Simulation summary

compound & symmetry & theory & result \\
\hline
HgMo3Se6 & P-6m2 & r²SCAN+rVV10 & computed least direct gap 0.72 eV \\
monoclinic Ba₂Li₃N₄Nb & C2/c & HSE06 hybrid DFT & computed least direct gap 3.56 eV; computed band gap with spin-orbit coupling 3.43 eV; density 4.83 g/cm³; energy above competing phases 4 meV/atom \\
hexagonal N₄Si₂W & P6₃/mmc & r2SCAN meta-GGA & computed least direct gap 2.90 eV \\
BaWO3F2 & P21/c & r2SCAN meta-GGA & computed least direct gap 3.93 eV; computed band gap with spin-orbit coupling 3.87 eV \\
HgTi2O5 & P-1 & r²SCANh & computed least direct gap 4.05 eV; computed band gap with spin-orbit coupling 3.84 eV; density 6.19 g/cm³; energy above competing phases -6 meV/atom \\
orthorhombic LaNaO₆SrZn₃ & P2₁2₁2₁ & HSE06 hybrid DFT & computed least direct gap 3.96 eV \\
CuPt2GaO6 & C2/m & r²SCAN+U & computed least direct gap 2.00 eV \\
rhombohedral ordered RuSe₀.₅S₁.₅ & R3̄ & HSE06 hybrid DFT & computed least direct gap 1.65 eV \\